Simulation summary

According to hybrid DFT (HSE06), Ba4Bi2O (space group I-42d) has a theoretical lowest direct bandgap of 0.34 eV.

At the hybrid DFT (HSE06) level, cubic CsBaPaZrO6 (space group F-43m, cubic) shows a theoretical lowest direct bandgap of 5.20 eV.

According to hybrid DFT (HSE06), orthorhombic dicesium disulfide (space group Immm, orthorhombic) has a theoretical lowest direct bandgap of 2.95 eV.

According to hybrid DFT (HSE06), NaHfTaWO8 (space group I-4) has a theoretical lowest direct bandgap of 4.73 eV.

At the hybrid DFT (HSE06) level, rhombohedral RbBaI3 (space group R-3, rhombohedral) shows a theoretical lowest direct bandgap of 5.07 eV.

According to DFT-PBE, orthorhombic antimony(III) oxyfluoride (space group C2221, orthorhombic) has a theoretical lowest direct bandgap of 2.45 eV.

At the DFT-PBEsol level, rhombohedral PbPdF6 (space group R-3, rhombohedral) shows a theoretical lowest direct bandgap of 1.88 eV.

At the hybrid DFT (HSE06) level, monoclinic TlH5P2O8 (space group C2/c, monoclinic) shows a theoretical lowest direct bandgap of 6.76 eV and a theoretical band gap in the presence of spin-orbit coupling of 6.39 eV.